intermetallic MnCo7 in Fm-3m, no. 225, +2% (001) biaxial strain by LAK → D(E) averaged from about 0.2 eV below to about 0.2 eV above EF 0.540 states/eV per atom, spin polarization around the Fermi energy -55.66 %, largest local magnetic moment (spin contribution) 3.323 Bohr magnetons
Pb2RuBiO6 (lead ruthenium bismuth oxide) in Fm-3m, no. 225 by DFT (PBEsol) → D(E) averaged from about 0.2 eV below to about 0.2 eV above EF 0.232 states/eV per atom, spin polarization around the Fermi energy 35.24 %, largest local magnetic moment (spin contribution) 1.870 Bohr magnetons
Hf2Ge (hafnium germanide) in I4/mcm, no. 140, uniaxially strained by +3% along [110] by vdW-DF3-opt1 → D(E) averaged from about 0.2 eV below to about 0.2 eV above EF 0.420 states/eV per atom, σ (uniaxial, tension positive) 5.914 GPa
SrScO3 (strontium scandium oxide) in Pm-3m, no. 221 by hybrid DFT (HSE06) → D(E) averaged from about 0.2 eV below to about 0.2 eV above EF 0.520 states/eV per atom
Cu2CdGeSe2Te2 in Fmm2, no. 42, uniaxially strained by -1.6% along [100] by DFT (PBEsol) → D(E) averaged from about 0.2 eV below to about 0.2 eV above EF 0.062 states/eV per atom, total energy per atom referenced to zero strain 1.271 meV per atom, σ (uniaxial, tension positive) -0.988 GPa
HfZr2PtAu2Al3 in Amm2 by DFT (r2SCAN) → D(E) averaged from about 0.2 eV below to about 0.2 eV above EF 0.335 states/eV per atom
intermetallic Ni3Mn3Ga2 in Pmmm, no. 47, in the unit cell of Ni3Zn3Ga2 by DFT (PBEsol) → D(E) averaged from about 0.2 eV below to about 0.2 eV above EF 0.772 states/eV per atom, spin polarization around the Fermi energy -14.27 %, G_Hill 59.96 GPa, aggregate Young's modulus Y (VRH) 156.8 GPa, largest local magnetic moment (spin contribution) 3.168 Bohr magnetons, νH 0.307
intermetallic PuRh3 in Pm-3m, no. 221, +1% (110) biaxial strain by DFT (r2SCAN) → D(E) averaged from about 0.2 eV below to about 0.2 eV above EF 2.554 states/eV per atom, avg. Fermi velocity vF 1.683 10⁵ m/s, total energy per atom referenced to zero strain 3.226 meV per atom, avg. in-plane stress (+ = tension) 3.190 GPa